## tetragonal SrTiO3, point defect Tc_{Ti}, charge 0, spin 3/2, about C1 symmetry, nucleus: Tc with 6 O at 1.97 to 2.00 Å, part of the defect and with the most spin
HSE06 results
remark: not checked against measurements; some of the distortion may be the host's own; the sign means little, as η is near 1
quadrupole coupling eQVzz/h of ⁹⁹Tc: 1.12 MHz
field-gradient asymmetry η: 0.97